Formula	Case	Theory	Intrinsic atomic orbital charge on the central In [e]	Intrinsic atomic orbital charge on the leaving P [e]
In(OH)2(H2O)-PH2 cluster model of InP at the second transition state of indium–phosphorus bond scission by OH⁻ in aqueous medium	6 further explicit waters, etchant at 1 mol/L, hydrolysis; at this point: H transfer	ωB97M-V/SMD//B3LYP-D4	1.52	-0.44